{"formula": "silver chromium rhodium sulfide (Ag2Cr2RhS6)", "sg": "C2/m", "xc": "r²SCAN+SOC", "local orbital moment on Cr with [−0.41 0 1] as the spin quantisation axis [μB]": -0.028, "local orbital moment on Rh with [−0.41 0 1] as the spin quantisation axis [μB]": 0.008, "orbital magnetic moment of chromium with spins along the b axis [μB]": -0.023, "orbital magnetic moment of rhodium with spins along the b axis [μB]": 0.002}
{"formula": "calcium lutetium ruthenium oxide (Ca2LuRuO6)", "sg": "P2_1/c", "xc": "r2SCAN", "calculated smallest direct gap [eV]": 1.32}